First-principles data

r²SCAN-D4//ωB97X-D3(BJ) run on gaseous Ti(SH), name: (sulfanyl)titanium (remark: not checked against measurements; not a one-electron transition, so may not be a spectrum's first strong band) finished: vertical ionization energy = 6.85 eV
transition-state theory on optB88-vdW//r²SCAN+rVV10 run on clean C54-TiSi₂(001), HfCl4 adsorbed on a full inhibitor layer of butanethiol (bound by BuSH → C4H9S* + H*; 5.1 per nm²), less one molecule per cell,, A = 1.57 nm² per cell (remark: not checked against measurements; it binds more strongly between the inhibitors; rates may be too high at low temperature; the slab has a lower form; with estimated vibrations) finished: activation energy for molecular desorption from the Arrhenius equation at 250 °C = 0.49 eV, base-10 logarithm of the rate constant for desorption of the intact molecule in s⁻¹ at 150 °C = 10.6, base-10 logarithm of the rate constant for desorption of the intact molecule in s⁻¹ at 250 °C = 11.7, base-10 logarithm of the rate constant for desorption of the intact molecule in s⁻¹ at 350 °C = 12.5
RPBE on rescaled r²SCAN geometries run on CoAl (#221), oxygen trapped by the aluminum vacancy, 1 Co and 4 Al around O, a single Co shifted from its regular site to one normally occupied by Al, counting the energy to form the vacancy, O uptake from H₂O giving off H₂, removed Al placed in a pure Al reservoir (remark: not checked against measurements; run without spin, though r2SCAN would give the crystal moments; run without spin, though it lies lower with spin) finished: energy of solution ΔE_sol (ZPE not included) = 3.75 eV, solution energy including r2SCAN zero-point energy = 3.54 eV
BEEF-vdW on rescaled rev-vdW-DF2 geometries run on Ge_Co defect 4.3 Å beneath the Co/Si-terminated (100) surface of CoSi (remark: the same calculation in rev-vdW-DF2 missed its lab check on pure metals; the clean slab may be magnetic) finished: substitution energy ΔE_sub (Ge source: solid Ge, Co sink: bulk ferromagnetic Co) = 3.55 eV
HSE06 + Boltzmann transport with a constant relaxation time run on Ti₂C (#227), at the r2SCAN equilibrium geometry (remark: the same calculation in r2SCAN missed its lab check on Hall coefficients for a constant mean free path) finished: low-field ordinary Hall constant at 295 K (positive if hole-like) = 0.530 ×10⁻¹⁰ m³/C
HSE06 run on near-interface Ge dangling bond backed by three Ge, HfO₂ on Ge(001), distance from interface 2 0.6 Å, within Ge, underside (001) face adjoining HfO₂ (remark: one site in one model) finished: net spin moment of the cell at charge 0 = 1 μ_B, nearest-neighbor distance of the Ge atom, to Ge, charge state 0 = 2.447 Å, partial charge of the germanium atom from intrinsic atomic orbitals, charge state 0 = 0.00 e, largest Hirshfeld atomic magnetic moment, on Ge, in charge state 0 = 0.51 μ_B
PBEsol ΔSCF on r²SCAN+rVV10 geometries run on bare Ru(0001), C atom (in C6H5S; bonded to H and 2 C, and to Ru of the surface; C-C 1.43 to 1.44 Å, C-surface Ru 2.55 Å; one of 2 alike) of reacted PhSH (split into C6H5S (on Ru) and H (on Ru)), coverage 0.99 per nm² (remark: not checked against measurements; other products may be lower) finished: core-level C 1s binding-energy shift (relative to C bonded to H and 2 C in gaseous PhSH, 1.39 and 1.39 Å from its heavy neighbours, after adding the adsorbate-free surface's work function) = -0.40 eV
HISS run on diamond (C), substitutional Be, overall spin moment 3 μB when the defect charge is +1, 2 μB when it is 0 (remark: the spin is unsure; such barriers missed their lab check, and real ones can be far lower) finished: classical barrier to hole trapping by the defect in charge state 0, from configuration-coordinate curves = 0.00 eV, Marcus hole-capture barrier, q = 0 = 0.01 eV